WTaTe4 (No. 8), freestanding sheet, layer count 2 | PBE+D3(BJ) | D(E) averaged from about 0.2 eV below to about 0.2 eV above EF: 0.537 states/eV per atom
hexagonal LiO (P63/mmc), N substituting for O, 1 in 16 | revPBE+D3(BJ) | cell spin magnetic moment: 1 Bohr magnetons | largest local spin magnetic moment μ_spin: 0.587 Bohr magnetons
CsH2PO4 (No. 11), substitutional Ge on the P site (GeP), 1-in-4 replacement | GGA-PBE | unit-cell parameter a: 5.085 Å | lattice parameter b: 6.553 Å | unit-cell parameter c: 8.122 Å | mean dopant-site bond length (CN = 4): 1.772 Å | relative change in mean atomic volume: 6.643 %
Al2Ga2InP5(100) slab (No. 44), slab thickness = 7.8 Å | SevenNet-0+D3(BJ) (machine-learned potential) | surface formation energy: 0.97 J m⁻²
NiTe (No. 166), freestanding sheet, layer count 2 | r²SCAN | work function: 4.69 eV
Sn2SSe3 (Pc) | TPSS (remark: doubtful: it includes the strain energy of another functional's geometry) | enthalpy of formation: -0.39 eV per atom
SnGeBi4Se4Te4, neutral Te vacancy (site 4 of 4) in a sheet, 28-atom cell, from the pure elements | GGA-PBEsol | formation energy E_f: 1.77 eV
WSeS (No. 187), neutral Se vacancy (VSe) (site 2 of 2), 36-atom supercell | r2SCAN+D3(BJ) | avg. 1NN radial relaxation around the defect (+ outward, − inward): -0.088 Å | max. displacement of host atoms: 0.099 Å
AgNaClBr(11-20) slab (No. 160), slab thickness = 6.2 Å | GGA-PBE | IP: 5.54 eV
In3GaSe3S (P3m1), P substituting for S, 1 in 4 | PBE+D3(BJ) | unit-cell parameter a: 3.947 Å | unit-cell parameter c: 16.27 Å | mean dopant-site bond length (CN = 3): 2.512 Å | relative change in mean atomic volume: -0.552 %
TiZrSrBaO6 (No. 47) | MACE-MPA-0 (machine-learned potential) | enthalpy of formation: -3.29 eV per atom
AlGa2YN4 (No. 35) | MACE-MPA-0+D3(BJ) (machine-learned potential) | enthalpy of formation: -0.97 eV per atom